| Crystal | Symmetry | Case | Method | Remark | Result |
|---|---|---|---|---|---|
| cubic Y6Al2O(111) | No. 225 | 21.8 Å film | HSE06 | doubtful: it includes the strain energy of another functional's geometry | specific surface energy 1.11 J m⁻² |
| monoclinic CoVO4 | No. 12 | Hf dopant on a vanadium site, 1 in 6 | r2SCAN | - | cell spin magnetic moment 1 μB; largest local magnetic moment (spin contribution) 0.749 μB |
| InGaAlSb3 | Pm | Cd substituting for Al (site 2 of 2), 1 in 4 | HSE06 | - | calculated width of the largest electronic gap close to EF 0.550 eV; calculated HOMO-LUMO gap 0.000 eV |
| Mg4Sc5Au | P4/mmm | Ag substituting for Mg (8-fold site), 1 in 16 | r2SCAN | - | density of states within about 0.4 eV of the Fermi energy 0.899 states/eV per atom |
| orthorhombic Tl2PdCl3Br | No. 38 | Se dopant on a Br site, 1 in 4 | r2SCANh | - | calculated HOMO-LUMO gap 0.910 eV; cell spin magnetic moment 1 μB; largest local magnetic moment (spin contribution) 0.451 μB |
| zircon-type lutetium orthovanadate | - | Ir dopant on a vanadium site, 1 in 6 | r2SCAN+D3(BJ) | - | ΔE_sub 9.09 eV |
| monoclinic PtAu3In2 | No. 12 | neutral Au vacancy (12-fold site), 36-atom cell, from the pure elements | r2SCAN | doubtful: it includes the strain energy of another functional's geometry | formation enthalpy 0.07 eV |
| tetragonal Al4AsSb3 | No. 121 | - | r2SCAN+D3(BJ) | doubtful: it includes the strain energy of another functional's geometry | heat of formation -0.31 eV/atom |
| orthorhombic Co7Ge | No. 25 | neutral Co vacancy (site 1 of 5), 32-atom cell | r2SCAN | - | density of states within about 0.4 eV of the Fermi energy 0.831 states/eV per atom; spin polarization near the Fermi level -64.65 %; cell spin magnetic moment 46.8 μB; largest local magnetic moment (spin contribution) 1.910 μB |
| In2SiO5 | P-1 | Mg substituting for In (site 4 of 4), 1 in 8 | LDA | doubtful: it includes the strain energy of another functional's geometry | ΔE_sub -0.58 eV |
| Pd16AgAu | C2/m | - | EAM (force field) | - | aggregate shear-wave velocity VS 1.917 km/s; ΘD (elastic) 261.9 K |
| trigonal InSnO3 | No. 162 | - | DD-r2SCANH | - | median of the optical transition energies 8.811 eV |
| rhombohedral SnGe4S4Te | No. 160 | - | PBEsol | - | cell volume per atom 21.5 Å^3/atom |
| tetragonal K2TeBr4I2 | No. 87 | - | r2SCAN | - | calculated width of the largest electronic gap close to EF 2.003 eV; calculated HOMO-LUMO gap 2.003 eV |
| tetragonal K2CaCdSb2 | No. 115 | In dopant on a Cd site, 1 in 4 | r2SCAN | - | ΔE_sub 0.59 eV |
| double perovskite Ca2ScSbO6 | - | As dopant on a Sb site, 1 in 4 | r2SCAN | - | ΔE_sub 1.08 eV |